Computed values

We ran r2SCAN + harmonic transition-state theory on a Si dangling bond bonded to two C atoms and one N atom near the interface between nitrided SiO$_2$ and 4H-SiC(11$\bar{2}$0) (0.6 Å into the 4H-SiC from interface 1, total charge +1, reaction: Si-H + H in a bond of the channel → bare Si + H2) (remark: one path at one site in one model; the bonds that change differ from those named; only H's modes are counted; no tunnelling; the same calculation in HSE06 missed its lab check) and found that its hydrogen/deuterium rate ratio of the forward reaction at 125 °C is 2.8, its hydrogen/deuterium rate ratio of the forward reaction at 400 °C is 2.0, its H/D KIE for the reverse step at 125 °C is 1.8 and its H/D KIE for the reverse step at 400 °C is 1.9.

We ran r2SCAN + harmonic transition-state theory on a Ge dangling bond (backed by three Ge) near the interface of GeO2 on Ge(001) (1.5 Å into the Ge from interface 2, total charge 0, reaction: Ge-H → H in one of that atom's back bonds) (remark: one path at one site in one model; only H's modes are counted; no tunnelling; not checked against measurements) and found that its hydrogen/deuterium rate ratio of the forward reaction at 125 °C is 1.9, its hydrogen/deuterium rate ratio of the forward reaction at 400 °C is 1.6, its H/D KIE for the reverse step at 125 °C is 1.4 and its H/D KIE for the reverse step at 400 °C is 1.4.

We ran r2SCAN + harmonic transition-state theory on regular Zn-O bond near the a-HfO$_2$/a-InGaZn$_4$O$_7$ interface (1.9 Å into the amorphous InGaZn4O7 from interface 2, total charge 0, reaction: Zn-O + H2O → Zn-OH + H-O) (remark: one path at one site in one model; only H's modes are counted; no tunnelling; not checked against measurements) and found that its hydrogen/deuterium rate ratio of the forward reaction at 125 °C is 1.2, its hydrogen/deuterium rate ratio of the forward reaction at 400 °C is 1.2, its H/D KIE for the reverse step at 125 °C is 1.1 and its H/D KIE for the reverse step at 400 °C is 1.2.

When non-defect Si–Si bond near the interface of Si(001) covered by SiO$_2$ (0.2 Å into the amorphous SiO2 from interface 2, total charge 0, reaction: Si-Si + HF → Si-F + H-Si) is calculated with r2SCAN + harmonic transition-state theory (remark: one path at one site in one model; only H's modes are counted; no tunnelling; not checked against measurements), the hydrogen/deuterium rate ratio of the forward reaction at 125 °C is 3.6, the hydrogen/deuterium rate ratio of the forward reaction at 400 °C is 2.3, the H/D KIE for the reverse step at 125 °C is 2.3 and the H/D KIE for the reverse step at 400 °C is 1.8.